DFT results

Within r2SCAN, an O atom (bonded to 1 In, 2 Ga and 1 Zn at 1.83 to 2.26 Å) in non-crystalline InGaZnO4 (no defects, quench #7) (remark: such values missed their lab check; a learned potential made the glass) is found to have an oxygen-17 quadrupolar coupling C_Q of -2.45 MHz and a η (EFG) of 0.40.